Computed values

When the band of the symmetric N-H stretch of NH2 bonded to Hf and N (one mode per cell) at the reacting site after the step O-HfCl3* + N2H4 → O-HfCl2(NHNH2)* + HCl (earlier: HfCl4 binds at O-H and loses Cl as HCl) on OH-terminated α-cristobalite SiO2(101) with 4.9 single Si-OH groups per nm² (1.6 nm² surface cell) is calculated with r²SCAN+rVV10 (remark: the product may have lower forms), the mean internuclear distance r of the bonds taking part in the stretch is 1.015 Å and the Cartesian IFC between the bonded atoms in the bond direction is 40.3 eV/Å².
We ran rev-vdW-DF2 on the band of the Si-H stretch of SiH bonded to three Si (one mode per cell) at the reacting site after the step SiH4(g) → SiH3* + H* (at the two atoms of one dimer (bare Si and bare Si)) on Si(001)-2×1 surface without adsorbates (2.4 nm² surface cell) (remark: the product may have lower forms) and found that its mean internuclear distance r of the bonds taking part in the stretch is 1.506 Å.